Computed values

At the r2SCAN+D4 level, Li4BiS2Br3 [No. 156] shows a magnetic moment of 0.0 μB per atom.
According to r2SCAN+rVV10, Cs4AgI3 [No. 221] has a magnetic moment of 0.0 μB per atom.
According to HSEsol, NaGaTe2 [No. 122] has a magnetic moment of 0.0 μB per atom.
At the r2SCAN+D4 level, (C2HN3Cl2)(Cl2) [No. 2] shows a magnetic moment of 0.0 μB per atom.